{"formula": "Lu5Ge3C", "sg": "P6_3/mcm", "case": "neutral C vacancy, 36-atom supercell, referenced to the pure elements", "xc": "PET-OMat-S (machine-learned potential)", "formation enthalpy [eV]": -0.16}
{"formula": "Zr2Zn3(001) surface", "sg": "Cmcm", "case": "8.4 Å thin film", "xc": "vdW-DF3-opt2", "remark": "doubtful: it includes the strain energy of another functional's geometry", "E_surf [J/m2]": 1.79}